Simulation summary

Calculations on a (010) slab of monoclinic In2Al2N3P (space group Cm, monoclinic) (5.3 Å thick film) with r2SCAN yield an E_surf of 1.23 J/m².
Calculations on neutral antisite N on the Si sublattice in β-Si3N4 (28-atom supercell) with LDA yield a calculated ε(lowest unoccupied) − ε(highest occupied) of 0.000 eV.
With PET-OMat-S (machine-learned potential), we obtain for monoclinic PtNiCu2 (space group C2/m, monoclinic) (remark: without LO-TO splitting) a maximum zone-center phonon frequency (no LO-TO splitting) of 252 cm^-1.
With LDA, we obtain for the (100) surface of K2PtH4 (space group I4/mmm) (5.7 Å film) a calculated lowest direct bandgap of 2.991 eV.